* OH-functionalized amorphous SiO2 at 4.1 OH/nm², etch step (*O)3SiF + CH3F(g) → (*O)2SiF2 + *OCH3 (CH3F breaking the Si-O back bond), central Si with r(Si–F) = 1.58 Å and r(Si–O) = 1.60, 1.61, 1.63 Å before reaction, scissile bond 1.63 Å, A_cell = 1.45 nm²: HSE06-D3(BJ)//r²SCAN+rVV10 with a CCSD(T) cluster correction (remark: r2SCAN+rVV10 missed its lab check on barriers; one patch of a glass that a learned potential made; one site of one small amorphous model; the reference surface relaxed to a lower form; the surface is metastable, as it has a lower form) activation barrier (from the adsorbed state) 2.80 eV, transition-state energy (relative to the separated reactants) 2.44 eV, reverse barrier 3.90 eV, overall barrier (largest rise from any state to a later one) 2.80 eV
* OH/H-terminated Si(100)-(2×1), one of each per dimer, with all OH groups on the same side of the dimer row, reaction O-H* + HfCl4 → O-HfCl3* + HCl (first ligand exchange), 1.18 nm² surface cell: RPBE//r²SCAN+rVV10 (remark: r2SCAN+rVV10 missed its lab check on barriers) activation barrier (from the adsorbed state) 0.58 eV, transition-state energy (relative to the separated reactants) 0.86 eV, reverse barrier (from the adsorbed products) 0.36 eV, overall barrier (largest rise from any state to a later one, desorption included) 0.86 eV